Simulation summary

crystal; space group; theory; calculated VBM–CBM gap [eV]
C₂₁H₄₄LiN₃Si₂; #1; r2SCAN+rVV10; 3.87